Calculated properties

With HSE06, we obtain for Sr on Hf's site next to Ti on Hf's site in HfO2 (Pca21) (in its lowest form at each charge) (remark: the pair may not be bound; the supercell may bias an open shell's anisotropy; not checked against measurements) a lowest principal elastic dipole moment at charge -3 and E_F = E_v (positive sign: defect expands the lattice) of 14.5 eV, an elastic dipole tensor, middle principal component, q = -3, E_F at VBM, positive if the defect expands the lattice of 20.6 eV and a highest elastic dipole principal value for the defect with charge -3, Fermi level at the top of the valence band (expansion positive) of 29.6 eV. With HSE06, we obtain for the complex formed by the O vacancy and H in an interstitial position in theta-Al2O3 (charge 0, spin 1/2, on the O site with 3 Al at a mean 1.79 Å, about Cs symmetry, nucleus: O with 3 Al at 1.76 to 1.86 Å, 1.76 Å from the atom with the most spin, mean of 2 alike) (remark: this charge is never the stable one) an a_iso(¹⁷O) of -47.7 MHz, an anisotropic ¹⁷O hyperfine coupling constant b (A∥ = a + 2b) of -5.33 MHz, a C_Q(¹⁷O) of 2.71 MHz, a η of 0.16, a site spin magnetisation (Voronoi-cell integration) of 0.040 electrons and a PAW-sphere s spin population of the atom of 0.005 electrons. Calculations on the band of the Si-O stretch of OH bonded to Si (mixed with the motion of the slab's own bonds; bend of OH bonded to Si; one mode per cell) at the reacting site before the step O-Hf(C5H5)(NMe2)(OH)* + H2O → O-Hf(C5H5)(OH)2* + HNMe2 (earlier: HfCp(NMe2)3 binds at O-H and loses NMe2 as HNMe2, then H2O replaces the grafted group's NMe2 with OH, releasing HNMe2) on Q³ α-cristobalite SiO2(101) surface (4.9 SiOH nm⁻²) (1.6 nm² cell) with rev-vdW-DF2 (remark: such values missed their lab check in r2SCAN+rVV10) yield a harmonic frequency of 919 cm^-1. With B3LYP-D4/C-PCM, we obtain for the first transition state in the aqueous cleavage of the Si-N bond of Si(NH2)(OH)2-N(SiH3)2 (a cluster model of silicon nitride) by HO2⁻ (keeping its O-O bond) (3 further explicit waters, etchant at 1 mol/L, associative path; at this point: Si-O forms) a r(Si–N_leaving) of 1.768 Å, an imaginary frequency (absolute value) of 146 cm^-1, a forming Si–O bond distance of 2.442 Å and an entering group–reaction centre–leaving group angle of 178 deg. Calculations on Li substituting for Nb at the (112) coherent twin boundary in Nb (Im-3m) (after sliding sideways from the ideal structure) with RPBE on r2SCAN geometries (remark: not checked against measurements; the reference site may not be converged) yield a segregation energy at the site closest to the fault plane (negative = bound) of -0.128 eV. Calculations on a C atom (in C9H24HfN3; bonded to 3 H and C; one of 3 alike) of reacted Hf(NEtMe)4 (split into C9H24HfN3 (on Al and N) and C3H8N (on Al)) on bare AlN(10-10) (coverage 0.59 per nm²) with r2SCAN ΔSCF on r2SCAN+rVV10 geometries (remark: its lab check passed, but had no case like this; other products may be lower) yield a BE(C 1s) relative to E_vac of the surface prior to adsorption (single-line experimental calibration) of 290.15 eV. With r2SCAN, we obtain for a Zn atom (bonded to 4 O; 2.34 Å from the defect) at interstitial H (charge +1; as a hydroxyl; nearest metals Zn at 2.3 Å, Ga at 2.5 Å, Ga at 2.6 Å, In at 2.6 Å and In at 2.9 Å) in amorphous In-Ga-Zn oxide (In:Ga:Zn = 2:1:3) (remark: not checked against measurements; a learned potential made the glass; without the cell's charged background, about 0.2 eV higher per unit of positive charge; with the core hole its sign may differ) a Zn 1s binding energy shift in the initial-state approximation, relative to the Zn mean in the pristine film of 0.30 eV and an initial-state contribution to the Zn 1s binding energy shift, referenced to the same atom with no defect present of 0.29 eV. With DD-PBE0 on HSE06 geometries, we obtain for the complex formed by Li replacing Zn and a Zn-on-Ga antisite in ZnGaInO4 (P2/m) (Ga and Zn ordered in rows, charge -1, spin 1/2, about C1 symmetry, nucleus: O with 1 Li at 1.95 Å and 3 In at 2.12 to 2.14 Å, 2.81 Å from the atom with the most spin) an a_iso(¹⁷O) of -7.69 MHz, an anisotropic ¹⁷O hyperfine coupling constant b (A∥ = a + 2b) of -5.33 MHz, a C_Q(¹⁷O) of 2.84 MHz and a site spin magnetisation (Voronoi-cell integration) of 0.028 electrons. With binary-encounter-Bethe (BEB) theory on Hartree-Fock orbitals with an ωB97M-V threshold, we obtain for gaseous SnMe3(CH2Ph) (name: (benzyl)trimethyltin) (remark: this method missed its lab check) a σ_max (total electron-impact ionization) of 28.0 Å². Calculations on an O atom (bonded to 3 Ga; 3.74 Å from the defect) at interstitial H (charge +1; as a hydroxyl; nearest metals Ga at 2.3 Å, Ga at 2.6 Å, In at 2.7 Å, Zn at 3.0 Å and Ga at 3.2 Å) in amorphous In-Ga-Zn oxide (In:Ga:Zn = 1:4:1) with HSE06 on r2SCAN geometries (remark: such values missed their lab check; a learned potential made the glass) yield an electric quadrupole coupling constant C_Q of the O-17 nucleus of 5.95 MHz. Calculations on the [TiCl2(OH)(H2O)3] species in an aqueous medium (octahedral, doublet) with B3LYP-D4/C-PCM with no outer waters yield a shortest Ti–Cl bond length of 2.432 Å, a maximum Ti–Cl bond length of 2.445 Å, a bond length R(Ti–OH) of 1.842 Å, a min. Ti–water bond length of 2.147 Å and a max. titanium–water bond length r(Ti–O_w) of 2.255 Å. With r2SCAN + T-matrix and Boltzmann transport, we obtain for Si in an interstitial position in c-BAs (neutral) (remark: this method missed its lab check; its structure depends on the supercell's size) a number density of defects degrading the 300 K lattice thermal conductivity by 10% of 3.4e+17 cm^-3 and a number density of defects degrading the 300 K lattice thermal conductivity by 50% of 3.4e+18 cm^-3. Calculations on oxygen at a substitutional silicon site at the extrinsic stacking fault on the (111) plane in Si (Fd-3m) (charge 0) with r2SCAN (VASP) yield a relaxation volume Ω_rel in the bulk-like region distant from the fault of -11.9 Å^3. Calculations on Cu on Ga's site with added H near the interface of amorphous SiO2 on amorphous InGaZnO4 (2.8 Å into the amorphous InGaZnO4 from interface 1) with r2SCAN (remark: one site in one model; not checked against measurements) yield a H binding energy at fixed charge state q = +1 (free-atom reference, positive = bound) of 4.62 eV, a H binding energy at fixed charge state q = 0 (free-atom reference, positive = bound) of 4.32 eV and a detachment energy of hydrogen as a free atom when the Fermi level lies at the valence band edge of amorphous InGaZnO4 of 4.62 eV. With r2SCAN+rVV10//rev-vdW-DF2, we obtain for SiCl3 adsorbed at 3.8 SiCl nm⁻² precoverage on the Ni-terminated δ-Ni2Si(100) surface (axes b<a<c) (1.05 nm² cell) (remark: the same calculation in rev-vdW-DF2 missed its lab check on clean surfaces) a formation energy referenced to gas-phase HCl, SiH4 and H2 of -4.34 eV and a coverage-induced change in adsorption energy from the clean surface (positive if weaker) of -0.11 eV. With LAK on r2SCAN geometries, we obtain for an O atom (bonded to 2 In and 2 Zn; 3.54 Å from the defect) at an O vacancy holding one H (charge -1; as H on metal; the missing O was bonded to 2 In and 2 Zn; nearest metals Zn at 1.7 Å, In at 1.9 Å, Zn at 2.2 Å, In at 2.4 Å and Zn at 3.3 Å) in a-In–Ga–Zn–O with cation ratio In:Ga:Zn = 3:1:1 (remark: such values missed their lab check; a learned potential made the glass; it may ionize in a larger cell; metals trap two of the electrons, and in HSE06 such forms are almost never as stable as charge +1; the sign means little, as η is near 1) an electric quadrupole coupling constant C_Q of the O-17 nucleus of 2.65 MHz. Calculations on SiHF2(a) → SiHF(a) + F(a) on the Ir(100) facet with harmonic transition-state theory on rev-vdW-DF2 (remark: this method missed its lab check on barriers; only an estimate, as no saddle converged; further bonds break past the saddle) yield a log10 k_fwd (s⁻¹) at 200 °C of 5.8, a log10 k_fwd (s⁻¹) at 300 °C of 7.1, a log10 k_fwd (s⁻¹) at 400 °C of 8.0 and a log10(k_rev/s⁻¹) at 300 °C, per site at unit coverages of 13.1. Calculations on H transfer from adsorbed CH3CH(CH3)OH to the Si/Ti-terminated C54-TiSi2(131) surface (unit cell with a < b < c) to give CH3CH(CH3)O* and H* with harmonic transition-state theory on rev-vdW-DF2 (remark: this method missed its lab check on barriers) yield a log10 k_fwd (s⁻¹) at 200 °C of 9.4, a log10 k_fwd (s⁻¹) at 300 °C of 10.0, a log10 k_fwd (s⁻¹) at 400 °C of 10.5, a log10(k_rev/s⁻¹) at 300 °C, per site at unit coverages of 2.9 and a log10 of the reactive sticking coefficient at 300 °C of 0.0. Calculations on an added F atom (bonded to 2 Al at 1.82 to 1.88 Å with an angle of 166°; 2.9 Å into the amorphous Al2O3 from the interface) at an O vacancy with added 2 F (charge 0; 2.3 Å into the amorphous Al2O3 from the interface) in a stack of amorphous Al2O3 on amorphous InGaZnO4 with HSE06 ΔSCF (remark: atoms' shifts narrowly missed their lab check; one small model of the interface) yield a core-level F 1s binding energy (on a scale that puts the mean O 1s line of the amorphous Al2O3 at 531 eV, calibrated to one measured line of each element) of 685.97 eV. Calculations on the complex formed by B replacing Mg and the O vacancy in MgO (charge 0, spin 1/2, about Cs symmetry, nucleus: O with 5 Mg at 1.98 to 2.06 Å, 2.75 Å from the atom with the most spin) with r2SCAN on HSE06 geometries (remark: in a test radical the isotropic part was over 25% off the all-electron value) yield an a_iso(¹⁷O) of -17.0 MHz and an anisotropic ¹⁷O hyperfine coupling constant b (A∥ = a + 2b) of -2.56 MHz. Calculations on polar Pca2₁ HfO2 containing Sc on 12.5% of cation sites together with compensating O-site vacancies on 3.12% of O sites ((001) film at -2% biaxial strain, one quasi-random Hf28Sc4O62 cell, uniform polarization reversal with oxygen crossing the cation planes, through Pbcm) with r2SCAN+rVV10 (remark: this method missed its lab check; includes an atom's hop to another site; real films switch at far lower fields) yield an intrinsic coercive field for forward switching, from the steepest slope of the energy path of 17.2 MV/cm and an intrinsic coercive field from the maximum slope of the switching path, backward of 17.4 MV/cm. Calculations on a C atom (bonded to 3 C and N; C-C 1.53 Å, C-N 1.56 Å) of intact adsorbed SiH2(NHtBu)2 on β-Si3N4 (0001) surface without adsorbates (coverage 0.67 per nm²) with r2SCAN+rVV10 (remark: the surface is metastable, as it has a lower form; partly dissociated, with a bond stretched by over 18%; at best metastable, as a reacted form is lower) yield a vertical offset Δz from the highest non-H atom of the pre-adsorption surface of 2.6 Å. With r2SCAN, we obtain for the complex formed by Ge at a substitutional site and the C self-interstitial in diamond (C) (charge -1, Cs symmetry, local vibrational mode: the 3rd highest of 5 found about its light atoms, mostly of atoms other than the defect's C) (remark: the defect has a further local mode, which wasn't calculated) a fractional contribution to the mode kinetic energy from one C neighbor 1.40 Å from the defect's C of 0.33, a largest single-atom fractional contribution to the kinetic energy of the mode among 4 nearby carbon atoms of 0.25, a mode kinetic energy fraction on the 2nd-largest contributor of 4 nearby C atoms of 0.12, a fractional contribution to the mode kinetic energy from one C neighbor 1.32 Å from the defect's C of 0.09, a modal KE fraction (nearby C, 3rd highest value of 4) of 0.08 and a mode kinetic energy fraction on the 4th-largest contributor of 4 nearby C atoms of 0.03. With PBE0-D3(BJ) on r2SCAN+rVV10 geometries, we obtain for the reaction Sn-O + HBr → Sn-Br + H-O of one molecule with one Sn-O bond in non-crystalline SnO2 (at one 2.23 Å bond picked for a low transition state, with the attacked Sn bonded to 6 O, and the leaving O to 3 Sn at angles of 99° and 147° to the bond) (remark: the same calculation in r2SCAN+rVV10 missed its lab check on reaction energies; a learned potential made the glass; other bonds change too; the search is unsure in glasses with a metal; the molecule splits at another bond first; the energy may include a settling of the glass) a product-state energy with the free molecule plus empty glass as the zero of energy (negative = more stable) of 0.39 eV. With r2SCAN, we obtain for the complex formed by Cu replacing Ga and N replacing As in GaAs (charge -2, C3v symmetry, local vibrational mode: the 2nd highest of 2) a Δω_harm (¹⁴N → ¹⁵N at the defect N) of -12.3 cm^-1. With DD-PBE0, we obtain for interstitial O in amorphous In-Zn oxide (In:Zn = 1:1) (at a site where it rests at charge 0 as a peroxide ion, with O bonded to Zn at 1.99 Å, Zn at 2.16 Å, In at 2.21 Å, and O bonded to Zn at 2.12 Å, Zn at 2.19 Å, In at 2.30 Å) (remark: a learned potential made the glass; not checked against measurements, and a related check on crystals missed; a single hole may be bound too weakly; one site in one model; includes a lasting rearrangement of the glass) a (0/−1) thermodynamic transition level below the conduction band edge of 0.62 eV, a (−1/−2) thermodynamic transition level below the conduction band edge of 1.31 eV and a (−1/−2) thermodynamic transition level above the valence band edge of 1.43 eV. With optB88-vdW//rev-vdW-DF2, we obtain for NH2NH adsorbed on Mo(110) already carrying 7.1 CO adsorbates per square nanometre (1.12 nm² cell) (remark: the same calculation in rev-vdW-DF2 missed its lab check on clean surfaces) an E_form using NH3 gas and H2 gas as references of -0.67 eV and a coverage-induced change in adsorption energy from the clean surface (positive if weaker) of -0.27 eV. Calculations on Mn diffusing by the vacancy mechanism in NbN (P-6m2) (on N's site, paired with a vacancy of N, rich limits set by the pure elements or spontaneous vacancies, ignoring other compounds) with r2SCAN (remark: this method missed its lab check; an upper bound; a lower path may be missing; diffusion in real samples may be far faster) yield an activation energy of diffusion with equilibrium vacancies, Nb-rich of 4.87 eV and an activation energy of diffusion with equilibrium vacancies, N-rich of 7.53 eV. Calculations on Re diffusing by the vacancy mechanism in ZrC (Fm-3m) (on Zr's site, paired with a vacancy of Zr, rich limits set by the pure elements or spontaneous vacancies, ignoring other compounds) with r2SCAN (remark: this method missed its lab check; a lower path may be missing; diffusion in real samples may be far faster) yield an activation energy of diffusion with equilibrium vacancies, Zr-rich of 11.26 eV and an activation energy of diffusion with equilibrium vacancies, C-rich of 10.11 eV. Calculations on a surface Zn atom (bonded to 3 O, and to N of the adsorbate; 1.4 Å below the adsorbate-free surface's top heavy atom; one of 2 alike) beside intact adsorbed N2H4 on hydroxylated wz-ZnO(0001) (5.6 μ-OH nm⁻²) (coverage 0.92 per nm²) with r2SCAN+rVV10 (remark: the slab has an unscreened polarization field; a bond of the surface opens) yield a minimum Zn–O bond length of 1.94 Å, a largest bonded Zn–O distance of 1.97 Å and a Zn–N(ads) bond length of 2.13 Å. With BEEF-vdW on rescaled rev-vdW-DF2 geometries, we obtain for the (10-11) face of ruthenium with one palladium atom incorporated substitutionally in its first atomic layer (remark: the same calculation in rev-vdW-DF2 missed its lab check on pure metals) a substitution energy of Pd for Ru relative to bulk Pd and bulk Ru of -0.48 eV and an E_seg (vs. equivalent site 4.4 Å deep, negative when this site is preferred) of -1.06 eV. With r2SCAN on HSE06 geometries, we obtain for Y at a substitutional site in Ge (at the measured lattice, charge 0, spin 1/2, about C3v symmetry, nucleus: Ge with 3 Ge at 2.51 to 2.52 Å and 1 Y at 3.58 Å, with the most spin) (remark: this charge is never the stable one; probably depends on the cell's size; sensitive to the k-mesh) a site spin magnetisation (Voronoi-cell integration) of 0.152 electrons.